## a free-standing (011) film of 8 cation layers cut from monoclinic (P21/c) Hf0.5Zr0.5O2, Hf and Zr in alternate planes, with 1 × (O added as a peroxide) on each face per 38 Å² cell
r2SCAN+rVV10 results
remark: not checked against measurements
spacing between cation layers 1 and 2 (counted from the face with the higher vacuum level): 1.339 Å
spacing between cation layers 2 and 3 (counted from the face with the higher vacuum level): 2.227 Å
spacing between cation layers 3 and 4 (counted from the face with the higher vacuum level): 1.514 Å
spacing between cation layers 4 and 5 (counted from the face with the higher vacuum level): 2.157 Å
spacing between cation layers 5 and 6 (counted from the face with the higher vacuum level): 1.518 Å
spacing between cation layers 6 and 7 (counted from the face with the higher vacuum level): 2.202 Å